compound, symmetry, case, theory, remark, principal ¹⁸⁹Os hyperfine coupling constant (smallest in magnitude) [MHz], intermediate-magnitude principal value of the ¹⁸⁹Os hyperfine tensor [MHz], strongest principal component of the osmium-189 hyperfine interaction [MHz]
InGaZnO4, P2/m, "Os on Ga's site, Ga and Zn ordered in rows, charge +3, spin 1, about Cs symmetry, nucleus: Os with 5 O at 1.76 to 2.06 Å, part of the defect and with the most spin", hybrid DFT (HSE06), "transition-metal guests' couplings missed their lab check; much of the isotropic part may be the PAW potential's error; the PAW potential made test molecules' isotropic parts too large; the orbital term is left out, and may be large; the isotropic part lacks core polarization; in a test radical the isotropic part was over 25% off the all-electron value", -229, -340, -342